DFT results

r2SCAN predicts that monoclinic Au₄Pd₂Ca₃ (space group C2/m, No. 12) has an absorptive part of the interband relative permittivity at 0.5 eV of 77, an absorptive part of the interband relative permittivity at 0.75 eV of 39, an absorptive part of the interband relative permittivity at 1 eV of 23, an absorptive part of the interband relative permittivity at 1.25 eV of 15, an absorptive part of the interband relative permittivity at 1.5 eV of 12 and an absorptive part of the interband relative permittivity at 2 eV of 10.
r2SCAN gives triclinic ZnZr₆O (space group P1̄, No. 2) an absorptive part of the interband relative permittivity at 0.5 eV of 59, an absorptive part of the interband relative permittivity at 0.75 eV of 47, an absorptive part of the interband relative permittivity at 1 eV of 37, an absorptive part of the interband relative permittivity at 1.25 eV of 32, an absorptive part of the interband relative permittivity at 1.5 eV of 29 and an absorptive part of the interband relative permittivity at 2 eV of 25.